Calculated properties

Ca<sub>2</sub>PbSnO<sub>6</sub> in P2<sub>1</sub>/c
functional: HSE06
computed band gap: 2.8 eV